r²SCAN+U gives OsUAgO$_6$ (P2$_1$) a calculated E$_g$ of 0.31 eV.

HSE06 predicts that Tl2Ba3O5Br2 (I4/mmm) has a calculated E$_g$ of 0.15 eV.

r²SCAN+D4 predicts that C$_4$N$_3$Cl$_7$ (P3) has a calculated E$_g$ of 4.30 eV.

HSE06+D3 gives matlockite-type CaIF (P4/nmm) a calculated E$_g$ of 5.16 eV.

HSE06 predicts that InZn$_2$CuSe$_4$ (I$\bar{4}$2m) has a calculated E$_g$ of 1.44 eV.

r²SCAN predicts that Mo$_2$V$_4$Ge$_3$C$_3$ (P$\bar{6}$m2) has a calculated E$_g$ of 0.00 eV.

r²SCAN gives TiCuCsSe$_3$ (Cmc2$_1$) a calculated E$_g$ of 0.62 eV.

HSE06 predicts that BaCa2P2 (I4/mmm) has a calculated E$_g$ of 1.11 eV.